We ran PBEsol on aluminum replacing germanium (AlGe) (5-fold site) in lanthanum copper nickel germanide (LaCuNiGe2) (Cmme) (1 in 12) and found that its average DOS within approximately ±0.4 eV of the Fermi level is 0.469 states/eV per atom. When a neutral Zn vacancy (site 1 of 2) in Hf5CuZn4 (P4/mmm) (40-atom cell, from the pure elements) is calculated with PET-OMat-S (machine-learned potential), the defect formation energy is 1.54 eV.